pristine (-111) facet of m-ZrO₂, surface Zr atom (bonded to 6 O, and to Cl of the adsorbate; 0.8 Å below the adsorbate-free surface's top heavy atom; one of 3 alike) beside the adsorbed product of the step SiCl3* → SiCl2* + Cl* (earlier: Si2Cl6 dissociates at its bond to SiCl3; SiCl3 = trichlorosilyl), surface concentration Γ = 0.75 nm⁻²
functional: r2SCAN ΔSCF on r2SCAN+rVV10 geometries
remark: its lab check passed, but had no case like this; its calibration, in a metal, may not carry over; the product may have lower forms; less sure for a transition metal in a compound
core-level Zr 3d5/2 binding energy (from the vacuum level of the adsorbate-free surface, calibrated to one measured line): 186.61 eV